Simulation summary

Crystal; Space group; System; Method; Result; experiment
BeB₂O₄; No. 148; temperature: 300, grain: 1000; DFT-r2SCAN; phonon thermal conductivity along the c axis at 300 K from r2SCAN Boltzmann transport calculations 129.29 W/(m K); -
SiS₂; No. 122; temperature: 300; DFT-r2SCAN; phonon thermal conductivity along the c axis at 300 K from r2SCAN Boltzmann transport calculations 6.80 W/(m K); -
Sm₂O₂(O₂); No. 12; temperature: 300; DFT-r2SCAN; "phonon thermal conductivity along the c axis at 300 K from r2SCAN Boltzmann transport calculations 9.72 W/(m K); increase in κ_L from natural abundance to isotopically pure at 300 K in r2SCAN 2.3 %"; -
CaPd₃O₆; No. 65; temperature: 300; DFT-r2SCAN; "phonon thermal conductivity along the c axis at 300 K from r2SCAN Boltzmann transport calculations 47.03 W/(m K); increase in κ_L from natural abundance to isotopically pure at 300 K in r2SCAN 4.9 %"; -
Sn₃As₄; No. 215; temperature: 300; r2SCAN+rVV10; phonon thermal conductivity along the c axis at 300 K from r2SCAN Boltzmann transport calculations 9.51 W/(m K); -
marcasite-type RuP2; Pnnm; -; DFT-r2SCAN; phonon thermal conductivity along the c axis at 300 K from r2SCAN Boltzmann transport calculations 41.26 W/(m K); -
chalcopyrite ZnSiAs₂; -; temperature: 300; DFT-r2SCAN; phonon thermal conductivity along the c axis at 300 K from r2SCAN Boltzmann transport calculations 20.97 W/(m K); thermal conductivity 14 W/(m K) (298 K)
majindeite (Mg₂Mo₃O₈); -; temperature: 300; DFT-r2SCAN; phonon thermal conductivity along the c axis at 300 K from r2SCAN Boltzmann transport calculations 12.10 W/(m K); -